First-principles data

Crystal; System; Theory; Remark; Quadrupole coupling C_Q of ⁶⁷Zn [MHz]
amorphous InGaZnO4 (cooled at 3 K/ps); "Zn atom (bonded to 4 O; 2.67 Å from the defect) at an O vacancy holding one H (charge +1; as H on metal; the missing O was bonded to 2 Ga and 1 Zn; nearest metals Ga at 1.8 Å, Ga at 2.0 Å, Zn at 2.7 Å, Zn at 2.9 Å and Zn at 3.2 Å)"; HSE06 on r²SCAN geometries; "such values missed their lab check; a learned potential made the glass"; 31.7